Computed values

DD-r²SCANH with spin-orbit coupling run on tetragonal K2SrV4O12 (space group P4/nbm) finished: energy by which the lowest direct gap exceeds the band gap with the DD-r2SCANH functional = 0.00 eV
PBEsol run on tetragonal Pd4Cu2AgH3 (space group I4mm) finished: logarithmic average phonon frequency ω_log = 33.0 meV, λ⟨ω²⟩ = 771 meV²
HSE06 run on Cd2ZnAsI3 (space group Pm) finished: calculated electronic band gap = 1.86 eV
PBEsol run on cubic Sr2AlRhO6 (space group Fm-3m), wavelength: 555, thickness: 200 finished: minimum plasma energy over polarizations = 1.17 eV, ratio of the two largest principal plasma energies (smaller/larger) = 1, photon-energy span of the optically clear window above the lowest-lying plasmon mode = 0.23 eV, reflectivity R(λ = 555 nm) = 11 %, quasi-static Q_LSPR (−ε_1/ε_2) at 555 nm = 0.00, lightness L* = 39